Relaxed structures from a DFT study of the reaction O-Ta(NMe2)4* + H2O2 → O-Ta(NMe2)3(OOH)* + HNMe2 (co-reactant's ligand exchange; following O-H* + Ta(NMe2)5 → O-Ta(NMe2)4* + HNMe2; the grafted Ta is bonded to one O of the surface) on α-cristobalite SiO2(101) with 4.9 single silanols per nm²

They can include metastable forms, forms that only their symmetry keeps from distorting, and reference structures, such as a clean host or a free molecule. Many lattices were held, and may come from another functional. Learned potentials proposed many of the starting structures, and made any amorphous part.

A slab (8 C, 41 H, 4 N, 66 O, 32 Si and 1 Ta atoms), relaxed in r2SCAN+rVV10 with the first 40 atoms held:
152
Lattice="12.8567 0 0 -2.0524 12.6918 0 0 0 27.5" pbc="T T F"
H 7.08 2.814 6
H 3.353 5.987 6
H -0.375 9.16 6
H 8.755 12.333 6
H 1.73 0.184 6.474
H 10.859 3.357 6.474
H 7.132 6.53 6.474
H 3.405 9.703 6.474
O 5.86 1.102 7.332
O 2.133 4.275 7.332
O 11.262 7.448 7.332
O 7.535 10.621 7.332
Si 6.589 2.542 7.355
Si 2.862 5.715 7.355
Si -0.866 8.888 7.355
Si 8.264 12.061 7.355
Si 2.254 0.294 7.843
O 9.266 0.518 7.774
Si 11.383 3.467 7.843
O 5.539 3.691 7.774
Si 7.656 6.64 7.843
O 1.812 6.864 7.774
Si 3.929 9.813 7.843
O 10.942 10.037 7.774
O 0 2.816 7.898
O 9.129 5.989 7.898
O 5.402 9.162 7.898
O 1.675 12.335 7.898
Si 5.232 0.017 8.345
O 2.383 1.84 8.29
Si 1.505 3.19 8.345
O 11.512 5.013 8.29
Si 10.634 6.363 8.345
O 7.785 8.186 8.29
Si 6.907 9.536 8.345
O 4.058 11.358 8.29
O 7.806 2.577 8.414
O 4.078 5.75 8.414
O 0.351 8.923 8.414
O 9.48 12.096 8.414
Si 9.107 1.72 8.852
O 10.408 2.677 8.866
Si 5.376 4.892 8.861
O 6.682 5.844 8.868
Si 1.647 8.069 8.856
O 2.959 9.012 8.867
Si 10.779 11.239 8.851
O -0.774 12.195 8.866
O 5.291 0.618 9.843
O 1.521 3.834 9.82
O 10.635 6.997 9.831
O 6.968 10.159 9.825
O 8.918 1.15 10.348
O 10.572 10.671 10.348
O 5.17 4.347 10.375
O 1.4 7.547 10.367
O 0.022 2.173 11.219
Si 0.833 3.577 11.249
O 9.165 5.335 11.244
O 5.464 8.495 11.211
Si 6.265 9.912 11.247
O 1.723 11.64 11.206
Si 4.606 0.339 11.276
Si 9.962 6.75 11.273
O 5.247 11.129 11.522
O 3.6 1.576 11.564
O -0.169 4.794 11.586
O 8.948 7.952 11.633
Si 9.347 1.355 11.895
Si 5.6 4.527 11.929
Si 1.876 7.73 11.904
Si 11.039 10.889 11.883
O 3.35 7.096 12.065
O -0.354 10.266 12.128
O 10.824 0.761 12.174
O 7.083 3.944 12.185
O 9.45 2.922 12.287
Si 4.886 7.49 12.347
O -1.697 12.458 12.259
Si 12.375 1.141 12.373
O 2 3.563 12.368
Si 8.637 4.311 12.392
O 5.677 6.085 12.365
O 11.123 6.754 12.399
O 1.998 9.276 12.372
O 7.391 9.901 12.406
Si 1.184 10.679 12.407
O 5.714 0.287 12.458
Si 3.304 2.67 12.716
Si -0.41 5.897 12.749
O 8.282 0.564 12.809
Si 8.74 9.084 12.78
O 9.972 10.13 12.829
Si 5.031 12.15 12.775
O 4.563 3.687 12.856
O 0.848 6.909 12.852
O -0.231 1.844 13.829
O 5.1 8.201 13.8
O 1.345 11.51 13.792
O 8.86 5.007 13.853
H 5.127 9.176 13.854
H 3.123 0.924 14.081
H 0.692 1.815 14.13
O 2.904 1.872 14.084
O 4.985 11.269 14.113
H -0.452 4.224 14.238
H 9.778 5.047 14.16
O -0.744 5.141 14.154
O 8.577 8.406 14.247
H 7.379 11.726 14.226
H 8.459 7.449 14.272
H 2.055 11.344 14.482
H 7.788 2.511 14.823
H 3.232 9.193 14.801
H 5.425 2.273 14.919
H 8.554 10.858 15.234
C 7.864 11.713 15.196
H 8.484 12.62 15.28
H 1.568 9.399 15.356
H 5.058 7.826 15.574
C 2.623 9.514 15.644
H 4.679 0.931 15.798
H 8.837 1.457 15.802
C 5.497 1.651 15.818
C 7.868 1.951 15.764
N 6.788 0.982 15.867
N 2.916 10.902 16.006
H 6.591 9.382 16.149
Ta 4.862 11.742 16.112
N 6.896 11.658 16.287
O 5.645 9.441 16.359
O 5.233 8.037 16.517
H 2.807 8.831 16.484
H 0.919 11.391 16.496
H 7.804 2.682 16.584
H 5.363 2.303 16.694
C 1.906 11.324 16.979
H 2.144 12.298 17.409
H 8.284 10.572 17.466
C 7.631 11.457 17.529
H 8.29 12.315 17.728
H 1.814 10.606 17.805
N 4.65 11.79 18.111
H 4.064 9.772 18.298
H 7.205 1.125 18.369
H 6.956 11.33 18.371
C 4.338 10.625 18.92
C 6.94 0.248 18.961
H 5.204 10.325 19.531
H 6.047 0.484 19.56
H 3.512 10.839 19.613
H 7.758 0.059 19.675

A slab (8 C, 41 H, 4 N, 66 O, 32 Si and 1 Ta atoms), relaxed in r2SCAN+rVV10 with the first 40 atoms held:
152
Lattice="12.8567 0 0 -2.0524 12.6918 0 0 0 27.5" pbc="T T F"
H 7.08 2.814 6
H 3.353 5.987 6
H -0.375 9.16 6
H 8.755 12.333 6
H 1.73 0.184 6.474
H 10.859 3.357 6.474
H 7.132 6.53 6.474
H 3.405 9.703 6.474
O 5.86 1.102 7.332
O 2.133 4.275 7.332
O 11.262 7.448 7.332
O 7.535 10.621 7.332
Si 6.589 2.542 7.355
Si 2.862 5.715 7.355
Si -0.866 8.888 7.355
Si 8.264 12.061 7.355
Si 2.254 0.294 7.843
O 9.266 0.518 7.774
Si 11.383 3.467 7.843
O 5.539 3.691 7.774
Si 7.656 6.64 7.843
O 1.812 6.864 7.774
Si 3.929 9.813 7.843
O 10.942 10.037 7.774
O 0 2.816 7.898
O 9.129 5.989 7.898
O 5.402 9.162 7.898
O 1.675 12.335 7.898
Si 5.232 0.017 8.345
O 2.383 1.84 8.29
Si 1.505 3.19 8.345
O 11.512 5.013 8.29
Si 10.634 6.363 8.345
O 7.785 8.186 8.29
Si 6.907 9.536 8.345
O 4.058 11.358 8.29
O 7.806 2.577 8.414
O 4.078 5.75 8.414
O 0.351 8.923 8.414
O 9.48 12.096 8.414
Si 9.108 1.721 8.846
O 10.408 2.68 8.865
Si 5.375 4.885 8.851
O 6.677 5.846 8.868
Si 1.653 8.068 8.859
O 2.957 9.02 8.865
Si 10.78 11.239 8.85
O -0.773 12.194 8.867
O 5.274 0.678 9.808
O 1.541 3.838 9.822
O 10.631 6.994 9.834
O 6.892 10.161 9.838
O 8.947 1.128 10.338
O 5.166 4.243 10.319
O 10.575 10.671 10.348
O 1.469 7.539 10.378
Si 4.609 0.404 11.242
O 0.069 2.193 11.234
O 1.814 11.656 11.203
Si 0.874 3.599 11.265
O 9.164 5.394 11.316
Si 9.985 6.79 11.299
Si 6.275 9.952 11.316
O 5.493 8.535 11.365
O 3.54 1.576 11.558
O -0.125 4.817 11.605
O 9.003 8.024 11.647
O 5.256 11.154 11.683
Si 5.66 4.445 11.847
Si 9.433 1.38 11.86
Si 1.959 7.723 11.916
Si -1.75 10.893 11.862
O -0.28 10.262 12.045
O 10.893 0.748 12.148
O 7.133 3.826 12.075
O 3.423 7.086 12.136
O 9.563 2.952 12.2
O 5.776 6.015 12.168
O -1.613 12.463 12.226
O 5.771 0.479 12.356
Si 12.441 1.133 12.365
O 2.031 3.58 12.399
Si 8.653 4.279 12.379
O 11.171 6.786 12.4
Si 4.989 7.399 12.41
O 2.078 9.279 12.362
O 7.473 10.007 12.404
Si 1.25 10.669 12.365
Si 3.339 2.681 12.724
O 8.372 0.634 12.818
O 4.621 3.666 12.822
Si -0.363 5.931 12.76
Si 8.8 9.158 12.794
Si 5.037 12.328 12.784
O 0.901 6.937 12.859
O 10.077 10.149 12.861
O -0.182 1.795 13.842
O 1.382 11.483 13.767
O 8.748 4.844 13.898
O 5.353 7.801 13.927
H 3.257 0.967 14.142
H 0.739 1.788 14.145
O 3.009 1.906 14.125
H 9.615 5.134 14.208
O -0.67 5.199 14.182
H -0.413 4.272 14.259
O 8.62 8.528 14.275
H 5.248 8.705 14.342
O 4.809 11.764 14.259
H 7.791 8.055 14.422
H 6.717 1.511 14.532
H 2.005 11.205 14.481
H 6.907 11.392 15.068
H 3.055 8.821 15.195
H 8.897 1.044 15.267
H 5.349 2.336 15.287
H 1.332 9.214 15.364
C 6.31 1.843 15.482
H 10.535 0.43 15.573
O 5.245 9.637 15.603
C 9.502 0.439 15.94
H 6.988 2.605 15.894
C 2.313 9.266 15.855
H 5.284 7.808 16.047
N 6.897 11.765 16.017
N 2.652 10.657 16.16
Ta 4.511 11.47 16.195
H 8.755 10.778 16.321
H 0.609 11.161 16.348
N 6.144 0.743 16.427
O 5.291 8.593 16.624
H 2.252 8.659 16.769
C 7.78 10.886 16.809
H 9.49 0.892 16.934
H 7.32 9.904 16.911
C 1.55 11.274 16.9
H 1.729 12.338 17.052
H 4.693 1.864 17.466
C 5.627 1.319 17.666
H 7.93 11.323 17.796
H 1.42 10.795 17.882
H 6.336 2.048 18.086
N 4.77 11.223 18.171
H 3.481 9.562 18.343
H 5.428 0.551 18.411
H 8.162 0.128 18.468
C 4.141 10.171 18.957
C 5.648 12.001 19.022
H 4.9 9.504 19.388
H 6.44 11.379 19.461
H 3.565 10.604 19.789
H 5.084 12.438 19.861

A slab (8 C, 41 H, 4 N, 66 O, 32 Si and 1 Ta atoms), relaxed in r2SCAN+rVV10 with the first 40 atoms held:
152
Lattice="12.8567 0 0 -2.0524 12.6918 0 0 0 27.5" pbc="T T F"
H 7.08 2.814 6
H 3.353 5.987 6
H -0.375 9.16 6
H 8.755 12.333 6
H 1.73 0.184 6.474
H 10.859 3.357 6.474
H 7.132 6.53 6.474
H 3.405 9.703 6.474
O 5.86 1.102 7.332
O 2.133 4.275 7.332
O 11.262 7.448 7.332
O 7.535 10.621 7.332
Si 6.589 2.542 7.355
Si 2.862 5.715 7.355
Si -0.866 8.888 7.355
Si 8.264 12.061 7.355
Si 2.254 0.294 7.843
O 9.266 0.518 7.774
Si 11.383 3.467 7.843
O 5.539 3.691 7.774
Si 7.656 6.64 7.843
O 1.812 6.864 7.774
Si 3.929 9.813 7.843
O 10.942 10.037 7.774
O 0 2.816 7.898
O 9.129 5.989 7.898
O 5.402 9.162 7.898
O 1.675 12.335 7.898
Si 5.232 0.017 8.345
O 2.383 1.84 8.29
Si 1.505 3.19 8.345
O 11.512 5.013 8.29
Si 10.634 6.363 8.345
O 7.785 8.186 8.29
Si 6.907 9.536 8.345
O 4.058 11.358 8.29
O 7.806 2.577 8.414
O 4.078 5.75 8.414
O 0.351 8.923 8.414
O 9.48 12.096 8.414
Si 9.108 1.721 8.851
O 10.408 2.678 8.863
Si 5.376 4.889 8.853
O 6.677 5.848 8.868
Si 1.647 8.067 8.854
O 2.958 9.012 8.868
Si 10.782 11.24 8.854
O -0.773 12.195 8.865
O 5.261 0.654 9.821
O 1.539 3.85 9.812
O 10.67 7.005 9.823
O 6.901 10.139 9.849
O 8.933 1.151 10.348
O 5.18 4.291 10.344
O 1.402 7.524 10.357
O 10.596 10.676 10.357
O 0.106 2.147 11.2
Si 0.869 3.575 11.245
O 9.171 5.352 11.208
O 1.827 11.625 11.25
Si 4.624 0.375 11.273
Si 9.991 6.749 11.256
O 5.453 8.524 11.333
Si 6.269 9.934 11.324
O 3.552 1.551 11.589
O -0.168 4.763 11.585
O 8.99 7.965 11.601
O 5.282 11.148 11.693
Si 9.411 1.378 11.879
Si 5.65 4.464 11.883
Si 1.9 7.674 11.889
Si -1.76 10.883 11.885
O 3.368 7.012 12.025
O 10.887 0.766 12.123
O 7.137 3.891 12.125
O -0.286 10.27 12.104
O 9.548 2.953 12.238
O 5.738 6.031 12.279
Si 4.896 7.403 12.349
O -1.648 12.446 12.282
O 5.782 0.448 12.386
Si 12.433 1.136 12.361
O 2.039 3.6 12.362
Si 8.678 4.305 12.35
O 11.14 6.736 12.396
O 2.051 9.218 12.355
O 7.455 9.909 12.429
Si 1.259 10.63 12.404
Si 3.322 2.681 12.724
Si -0.4 5.866 12.749
O 8.36 0.629 12.828
O 4.616 3.654 12.834
O 0.869 6.867 12.845
Si 8.799 9.081 12.76
O 10.05 10.098 12.837
Si 5.051 12.293 12.841
O -0.192 1.867 13.805
O 8.887 5.02 13.809
O 5.076 8.035 13.844
O 1.417 11.385 13.841
H 0.72 1.827 14.137
O 2.906 1.959 14.127
H -0.45 4.197 14.243
H 9.784 4.953 14.169
O -0.744 5.114 14.153
H 8.752 7.349 14.161
O 8.629 8.309 14.197
H 3.207 1.049 14.253
O 4.783 11.671 14.271
H 2.218 11.246 14.372
H 5.18 7.448 14.601
H 5.641 9.486 14.644
H 9.995 1.515 14.743
H 8.663 11.871 14.809
H 3.474 9.45 14.909
H 5.226 0.836 15.023
O 6.156 9.92 15.363
H 8.459 1.96 15.513
H 5.705 2.472 15.499
C 9.382 1.393 15.648
H 7.476 8.611 15.568
H 1.948 9.478 15.808
C 8.299 11.938 15.848
C 5.423 1.48 15.882
C 3.043 9.554 15.907
N 7.056 12.685 15.918
O 6.667 8.781 16.102
H 8.178 10.926 16.235
Ta 5.224 11.854 16.27
H 9.091 12.432 16.433
H 4.492 1.598 16.456
H 9.958 1.847 16.473
H 3.358 8.673 16.499
N 3.436 10.805 16.52
N 6.473 0.906 16.7
H 1.521 11.186 17.329
H 7.133 2.74 17.509
C 2.571 11.09 17.651
C 6.795 1.745 17.836
N 5.901 11.186 18.047
H 4.665 9.482 18.147
H 2.868 12.02 18.142
H 7.414 12.63 18.324
H 7.585 1.293 18.437
H 2.595 10.292 18.412
H 5.913 1.891 18.477
C 5.454 9.972 18.713
H 6.286 9.261 18.818
H 7.875 10.979 18.798
C 7.049 11.707 18.773
H 5.08 10.195 19.723
H 6.771 11.91 19.819

A slab (8 C, 41 H, 4 N, 66 O, 32 Si and 1 Ta atoms), relaxed in r2SCAN+rVV10 with the first 40 atoms held:
152
Lattice="12.8567 0 0 -2.0524 12.6918 0 0 0 27.5" pbc="T T F"
H 7.08 2.814 6
H 3.353 5.987 6
H -0.375 9.16 6
H 8.755 12.333 6
H 1.73 0.184 6.474
H 10.859 3.357 6.474
H 7.132 6.53 6.474
H 3.405 9.703 6.474
O 5.86 1.102 7.332
O 2.133 4.275 7.332
O 11.262 7.448 7.332
O 7.535 10.621 7.332
Si 6.589 2.542 7.355
Si 2.862 5.715 7.355
Si -0.866 8.888 7.355
Si 8.264 12.061 7.355
Si 2.254 0.294 7.843
O 9.266 0.518 7.774
Si 11.383 3.467 7.843
O 5.539 3.691 7.774
Si 7.656 6.64 7.843
O 1.812 6.864 7.774
Si 3.929 9.813 7.843
O 10.942 10.037 7.774
O 0 2.816 7.898
O 9.129 5.989 7.898
O 5.402 9.162 7.898
O 1.675 12.335 7.898
Si 5.232 0.017 8.345
O 2.383 1.84 8.29
Si 1.505 3.19 8.345
O 11.512 5.013 8.29
Si 10.634 6.363 8.345
O 7.785 8.186 8.29
Si 6.907 9.536 8.345
O 4.058 11.358 8.29
O 7.806 2.577 8.414
O 4.078 5.75 8.414
O 0.351 8.923 8.414
O 9.48 12.096 8.414
Si 9.107 1.722 8.85
O 10.408 2.678 8.863
Si 5.377 4.89 8.853
O 6.678 5.85 8.868
Si 1.644 8.067 8.853
O 2.959 9.009 8.868
Si 10.783 11.239 8.856
O -0.774 12.196 8.865
O 5.266 0.66 9.815
O 1.549 3.831 9.824
O 10.66 7.01 9.823
O 6.907 10.136 9.849
O 8.93 1.157 10.349
O 5.188 4.299 10.348
O 1.377 7.523 10.35
O 10.607 10.673 10.361
O 0.104 2.133 11.207
O 9.18 5.35 11.213
O 1.835 11.615 11.228
Si 4.617 0.37 11.259
Si 0.885 3.551 11.261
Si 9.997 6.749 11.263
Si 6.274 9.938 11.322
O 5.458 8.531 11.351
O 3.545 1.545 11.57
O -0.145 4.747 11.601
O 8.992 7.955 11.633
O 5.294 11.167 11.67
Si 9.414 1.385 11.878
Si 5.655 4.469 11.887
Si 1.901 7.669 11.873
Si -1.741 10.87 11.891
O 3.367 6.995 11.956
O 10.881 0.754 12.118
O 7.144 3.898 12.132
O -0.265 10.265 12.11
O 9.559 2.956 12.244
O 5.739 6.036 12.294
Si 4.877 7.397 12.342
O 2.068 9.205 12.346
O -1.647 12.434 12.292
O 5.781 0.468 12.364
Si 12.428 1.12 12.363
O 2.038 3.55 12.398
Si 8.686 4.307 12.357
O 11.157 6.731 12.39
O 7.463 9.928 12.425
Si 1.289 10.628 12.408
Si 3.345 2.651 12.734
O 8.35 0.656 12.832
O 4.623 3.648 12.828
Si -0.384 5.861 12.752
O 0.885 6.861 12.847
Si 8.797 9.088 12.775
O 10.065 10.085 12.844
Si 5.045 12.314 12.806
O -0.212 1.845 13.814
O 8.897 5.016 13.818
O 1.503 11.403 13.805
O 4.955 8.005 13.857
O 3.021 1.892 14.141
H 3.306 0.966 14.197
H 0.683 1.767 14.177
H 9.799 4.962 14.167
O -0.735 5.124 14.162
H 8.751 7.406 14.23
O 8.569 8.356 14.225
O 4.789 11.674 14.233
H -0.438 4.209 14.259
H 2.159 11.163 14.53
H 7.443 11.539 14.54
H 5.273 7.445 14.575
H 5.449 9.451 14.637
H 6.565 1.684 14.833
H 10.34 0.35 14.955
O 5.885 9.87 15.418
C 7.759 12.17 15.369
H 1.916 9.07 15.463
H 5.154 2.438 15.601
H 7.279 8.647 15.662
C 6.134 1.981 15.791
H 3.616 8.918 15.943
H 8.499 11.605 15.966
O 6.412 8.714 16.118
H 6.791 2.748 16.228
C 2.673 9.408 16.19
N 2.816 10.863 16.185
H 0.701 11.044 16.197
Ta 4.748 11.795 16.235
N 6.63 12.59 16.176
H 9.512 1.792 16.603
H 1.586 12.535 16.562
N 6.013 0.843 16.692
C 1.585 11.453 16.707
C 9.123 0.903 17.125
H 2.352 9.035 17.175
H 9.94 0.529 17.764
H 8.307 1.212 17.781
H 1.444 11.252 17.783
H 4.47 1.689 17.855
H 7.223 11.045 17.906
C 5.462 1.232 17.976
N 5.12 10.991 18.044
H 6.109 1.974 18.468
H 5.368 0.368 18.634
H 3.12 10.628 18.624
C 6.443 10.704 18.582
H 6.572 9.624 18.735
C 4.136 10.386 18.927
H 4.238 9.291 18.959
H 6.576 11.194 19.558
H 4.282 10.752 19.955

A slab (8 C, 41 H, 4 N, 66 O, 32 Si and 1 Ta atoms), relaxed in r2SCAN+rVV10 with the first 40 atoms held:
152
Lattice="12.8567 0 0 -2.0524 12.6918 0 0 0 27.5" pbc="T T F"
H 7.08 2.814 6
H 3.353 5.987 6
H -0.375 9.16 6
H 8.755 12.333 6
H 1.73 0.184 6.474
H 10.859 3.357 6.474
H 7.132 6.53 6.474
H 3.405 9.703 6.474
O 5.86 1.102 7.332
O 2.133 4.275 7.332
O 11.262 7.448 7.332
O 7.535 10.621 7.332
Si 6.589 2.542 7.355
Si 2.862 5.715 7.355
Si -0.866 8.888 7.355
Si 8.264 12.061 7.355
Si 2.254 0.294 7.843
O 9.266 0.518 7.774
Si 11.383 3.467 7.843
O 5.539 3.691 7.774
Si 7.656 6.64 7.843
O 1.812 6.864 7.774
Si 3.929 9.813 7.843
O 10.942 10.037 7.774
O 0 2.816 7.898
O 9.129 5.989 7.898
O 5.402 9.162 7.898
O 1.675 12.335 7.898
Si 5.232 0.017 8.345
O 2.383 1.84 8.29
Si 1.505 3.19 8.345
O 11.512 5.013 8.29
Si 10.634 6.363 8.345
O 7.785 8.186 8.29
Si 6.907 9.536 8.345
O 4.058 11.358 8.29
O 7.806 2.577 8.414
O 4.078 5.75 8.414
O 0.351 8.923 8.414
O 9.48 12.096 8.414
Si 9.107 1.722 8.85
O 10.408 2.678 8.863
Si 5.377 4.889 8.853
O 6.677 5.85 8.868
Si 1.645 8.068 8.854
O 2.96 9.008 8.868
Si 10.783 11.239 8.856
O -0.774 12.196 8.865
O 5.269 0.663 9.813
O 1.548 3.831 9.824
O 10.657 7.009 9.824
O 6.908 10.136 9.848
O 8.929 1.155 10.349
O 5.186 4.295 10.347
O 1.379 7.532 10.355
O 10.606 10.673 10.361
O 0.098 2.139 11.208
O 9.178 5.35 11.218
O 1.836 11.614 11.221
Si 4.616 0.37 11.254
Si 0.884 3.554 11.261
Si 9.995 6.75 11.265
Si 6.274 9.938 11.32
O 5.462 8.528 11.351
O 3.543 1.545 11.561
O -0.142 4.753 11.602
O 8.99 7.956 11.638
O 5.289 11.163 11.665
Si 9.412 1.381 11.878
Si 5.652 4.464 11.887
Si 1.899 7.683 11.881
Si -1.741 10.874 11.89
O 3.364 7.007 11.967
O 10.88 0.752 12.118
O 7.141 3.895 12.134
O -0.266 10.269 12.11
O 9.555 2.952 12.245
O 5.734 6.031 12.292
Si 4.879 7.396 12.342
O -1.646 12.438 12.289
O 5.782 0.472 12.359
Si 12.426 1.122 12.362
O 2.037 3.548 12.398
Si 8.683 4.304 12.359
O 11.155 6.733 12.392
O 2.064 9.217 12.359
O 7.462 9.932 12.424
Si 1.286 10.644 12.414
Si 3.342 2.644 12.731
O 8.351 0.647 12.833
O 4.621 3.642 12.829
Si -0.383 5.867 12.753
Si 8.796 9.093 12.776
O 10.064 10.091 12.843
Si 5.041 12.31 12.8
O 0.883 6.87 12.851
O -0.215 1.845 13.815
O 8.895 5.008 13.822
O 1.495 11.441 13.797
O 4.975 8 13.857
O 3.018 1.874 14.132
H 3.278 0.937 14.165
H 0.682 1.768 14.174
H 9.799 4.958 14.168
O -0.732 5.127 14.163
H 8.756 7.421 14.241
O 8.566 8.369 14.23
O 4.778 11.666 14.224
H -0.433 4.214 14.26
H 5.291 7.435 14.572
H 5.445 9.441 14.638
H 2.14 11.214 14.56
H 7.428 11.492 14.55
H 6.474 1.672 14.806
H 10.346 0.295 14.947
O 5.859 9.866 15.428
C 7.748 12.131 15.371
H 1.718 9.175 15.451
H 5.1 2.428 15.631
H 3.466 8.968 15.621
H 7.268 8.661 15.682
C 6.09 1.98 15.78
H 8.472 11.566 15.985
O 6.399 8.719 16.133
C 2.593 9.453 16.061
N 2.766 10.903 16.114
H 6.764 2.754 16.175
H 0.661 11.127 16.204
Ta 4.734 11.807 16.221
N 6.619 12.585 16.161
H 9.51 1.798 16.52
H 1.588 12.578 16.625
N 6.017 0.853 16.702
C 1.566 11.49 16.712
C 9.117 0.93 17.073
H 2.432 9.018 17.06
H 9.935 0.573 17.721
H 8.305 1.264 17.72
H 1.447 11.235 17.779
H 4.508 1.699 17.907
H 7.188 11.087 17.935
C 5.508 1.253 17.999
N 5.083 10.994 18.028
H 6.163 2.009 18.458
H 3.079 10.585 18.56
C 6.4 10.72 18.588
H 5.447 0.396 18.67
H 6.545 9.64 18.727
H 4.213 9.259 18.887
C 4.092 10.353 18.877
H 6.502 11.196 19.575
H 4.212 10.698 19.916

A slab (8 C, 41 H, 4 N, 66 O, 32 Si and 1 Ta atoms), relaxed in r2SCAN+rVV10 with the first 40 atoms held:
152
Lattice="12.8567 0 0 -2.0524 12.6918 0 0 0 27.5" pbc="T T F"
H 7.08 2.814 6
H 3.353 5.987 6
H -0.375 9.16 6
H 8.755 12.333 6
H 1.73 0.184 6.474
H 10.859 3.357 6.474
H 7.132 6.53 6.474
H 3.405 9.703 6.474
O 5.86 1.102 7.332
O 2.133 4.275 7.332
O 11.262 7.448 7.332
O 7.535 10.621 7.332
Si 6.589 2.542 7.355
Si 2.862 5.715 7.355
Si -0.866 8.888 7.355
Si 8.264 12.061 7.355
Si 2.254 0.294 7.843
O 9.266 0.518 7.774
Si 11.383 3.467 7.843
O 5.539 3.691 7.774
Si 7.656 6.64 7.843
O 1.812 6.864 7.774
Si 3.929 9.813 7.843
O 10.942 10.037 7.774
O 0 2.816 7.898
O 9.129 5.989 7.898
O 5.402 9.162 7.898
O 1.675 12.335 7.898
Si 5.232 0.017 8.345
O 2.383 1.84 8.29
Si 1.505 3.19 8.345
O 11.512 5.013 8.29
Si 10.634 6.363 8.345
O 7.785 8.186 8.29
Si 6.907 9.536 8.345
O 4.058 11.358 8.29
O 7.806 2.577 8.414
O 4.078 5.75 8.414
O 0.351 8.923 8.414
O 9.48 12.096 8.414
Si 10.78 11.241 8.845
Si 9.104 1.716 8.852
O 10.405 2.676 8.867
Si 5.377 4.892 8.857
O 6.682 5.845 8.869
Si 1.646 8.069 8.856
O 2.96 9.009 8.868
O -0.773 12.195 8.865
O 5.311 0.649 9.824
O 1.544 3.83 9.823
O 10.637 6.978 9.837
O 6.939 10.148 9.841
O 8.911 1.114 10.338
O 10.571 10.667 10.334
O 5.174 4.333 10.364
O 1.387 7.552 10.367
O 0.05 2.148 11.185
O 1.855 11.582 11.163
Si 4.653 0.328 11.258
Si 0.864 3.547 11.253
O 9.192 5.329 11.298
Si 9.991 6.746 11.295
O 5.519 8.455 11.263
Si 6.308 9.88 11.3
O 3.585 1.508 11.562
O -0.134 4.76 11.608
O 8.994 7.956 11.653
O 5.266 11.055 11.668
Si -1.755 10.877 11.847
Si 9.388 1.301 11.873
Si 5.617 4.482 11.914
Si 1.9 7.698 11.895
O 3.373 7.045 11.988
O -0.281 10.248 12.012
O 10.872 0.709 12.109
O 7.102 3.89 12.149
O 9.489 2.874 12.242
O -1.622 12.446 12.23
Si 12.415 1.106 12.334
Si 4.894 7.428 12.344
O 5.783 0.35 12.412
O 2.018 3.494 12.385
Si 8.656 4.247 12.376
O 5.699 6.031 12.379
O 11.17 6.737 12.4
O 2.047 9.235 12.398
O 7.454 9.874 12.439
Si 1.246 10.649 12.353
Si 3.331 2.608 12.72
O 8.362 0.516 12.837
O 4.585 3.632 12.831
Si -0.375 5.871 12.762
Si 8.827 9.085 12.819
O 10.064 10.126 12.817
Si 5.049 12.174 12.833
O 0.894 6.872 12.86
O 1.35 11.515 13.715
O -0.227 1.812 13.795
O 5.037 8.078 13.841
O 8.845 4.837 13.893
H 4.939 9.036 13.938
H 3.133 0.842 14.039
H 0.679 1.765 14.135
O 3.008 1.807 14.107
H 9.755 5.026 14.169
O -0.718 5.125 14.17
O 4.835 11.458 14.248
H 6.356 2.566 14.337
H -0.429 4.207 14.255
O 8.806 8.468 14.294
H 2.026 11.399 14.464
H 8.128 7.851 14.639
H 8.784 2.217 14.899
H 6.554 10.152 14.897
H 7.699 5.778 14.978
H 5.612 6.925 15.13
H 5.139 1.783 15.352
C 6.145 2.22 15.355
H 1.785 9.405 15.384
O 7.417 6.531 15.538
H 3.547 9.365 15.514
O 6.003 6.264 15.737
N 7.136 1.249 15.777
C 8.476 1.8 15.865
C 6.872 10.102 15.933
H 6.129 3.097 16.018
C 2.641 9.768 15.971
H 7.942 10.337 15.965
N 2.679 11.233 16.009
H 0.588 11.497 16.131
H 9.193 1.027 16.15
Ta 4.565 12.107 16.182
H 6.755 9.075 16.307
H 8.513 2.613 16.605
C 1.496 11.753 16.693
H 3.6 0.15 16.774
N 6.128 11.049 16.765
H 2.551 9.338 16.98
H 1.386 11.337 17.702
H 7.803 11.29 18.008
H 6.684 1.982 18.058
C 6.732 11.062 18.093
N 4.113 12.637 18.077
H 6.648 10.076 18.571
H 3.504 10.672 18.563
H 6.27 11.811 18.731
C 6.342 1.216 18.752
C 3.639 11.649 19.034
H 5.4 1.553 19.21
H 2.687 11.952 19.49
H 7.079 1.134 19.567
H 4.361 11.524 19.855
